{"compound": "the reaction TiH(N(CH3)2)2Cl* + H* → Ti(N(CH3)2)2Cl* + H2* on Al-terminated γ-TiAl(110)", "method": "harmonic transition-state theory on r2SCAN+rVV10//rev-vdW-DF2", "remark": "the same calculation in rev-vdW-DF2 missed its lab check on barriers; the saddle is only one stage's, and another may be higher; DFT didn't follow the whole path; the slab's lower magnetic state isn't used", "log10 of the site-normalized forward rate constant in s⁻¹ at unit coverages, 200 °C": -3.0, "log10 of the site-normalized forward rate constant in s⁻¹ at unit coverages, 300 °C": -0.3, "log10 of the site-normalized forward rate constant in s⁻¹ at unit coverages, 400 °C": 1.5, "log10 of the site-normalized backward rate constant in s⁻¹ at unit coverages, 300 °C": 5.8}
{"compound": "reaction W((CH3)3CN)(N(CH3)2)2* → W((CH3)3CN)(N(CH3)2)* + N(CH3)2* on Si-terminated tetragonal WSi2(112)", "method": "harmonic transition-state theory on rev-vdW-DF2", "remark": "this method missed its lab check on barriers; the barrier may be too low, as DFT didn't follow the whole path", "log10(k_f/s⁻¹) at 200 °C": 11.7, "log10(k_f/s⁻¹) at 300 °C": 12.0, "log10(k_f/s⁻¹) at 400 °C": 12.2, "log10 of the site-normalized backward rate constant in s⁻¹ at unit coverages, 300 °C": 4.6}
{"compound": "SiICH2CHCH2(a) → SiCH2CHCH2(a) + I(a) on the Si-terminated (111) face of NiSi2", "method": "harmonic transition-state theory on r2SCAN+rVV10//rev-vdW-DF2", "remark": "the same calculation in rev-vdW-DF2 missed its lab check on barriers", "log10(k_f/s⁻¹) at 200 °C": 9.9, "log10(k_f/s⁻¹) at 300 °C": 10.3, "log10(k_f/s⁻¹) at 400 °C": 10.6, "log10 of the site-normalized backward rate constant in s⁻¹ at unit coverages, 300 °C": 9.9}
{"compound": "CH3O(a) → CH3(a) + O(a) on the Si-terminated (111) face of CoSi2", "method": "harmonic transition-state theory on rev-vdW-DF2", "remark": "this method missed its lab check on barriers", "log10(k_f/s⁻¹) at 200 °C": -6.3, "log10(k_f/s⁻¹) at 300 °C": -3.0, "log10(k_f/s⁻¹) at 400 °C": -0.6, "log10 of the site-normalized backward rate constant in s⁻¹ at unit coverages, 300 °C": -5.6}